DFT results

## amorphous SiO2 with 4.1 OH per nm², dicarbonyl(cyclopentadienyl)cobalt adsorbed, 1.45 nm² cell
r²SCAN+rVV10 results
remark: one patch of a glass that a learned potential made; the slab has a lower form
shortest distance from the molecule's O to the surface's H: 2.02 angstrom
net molecular charge in the adsorbed state (Bader partitioning): 0.07 e

## a-Si3N4 with 4.3 NH2/nm² and 4.3 NH/nm², RuO4 adsorbed on a full inhibitor layer of acetylacetone (enol) (bound by Hacac + NH2* → C5H7O2* + NH3; 3.4 per nm²), less one molecule per cell,, 1.16 nm² cell
r²SCAN+rVV10 results
remark: one patch of a glass that a learned potential made; the slab has a lower form
shortest distance from the molecule's O to the surface's H: 2.14 angstrom
z-position of the precursor Ru relative to the top heavy atom of the undisturbed layer: -0.7 angstrom
net molecular charge in the adsorbed state (Bader partitioning): -0.14 e